First-principles data

Crystal & Space group & Case & Functional & Result \\
\hline
Sc$_{3}$Pd$_{2}$In$_{3}$ & P$\bar{6}$2m & - & DFT-r2SCAN & DOS within ~0.2 eV of E$_{F}$ 0.562 states/eV per atom \\
Mg$_{6}$CoSn$_{2}$ & P$\bar{6}$2m & gold dopant on a magnesium site (13-fold site), 1 in every 18 substituted & DFT-r2SCAN & DOS within ~0.4 eV of E$_{F}$ 0.393 states/eV per atom \\
KIrTeSe & C2/m & - & MACE-MPA-0 (machine-learned potential) & average volume per atom 26.0 Å³ per atom \\
Sc$_{6}$CoAg$_{2}$ & Amm2 & - & DFT-PBEsol & DOS within ~0.4 eV of E$_{F}$ 1.380 states/eV per atom \\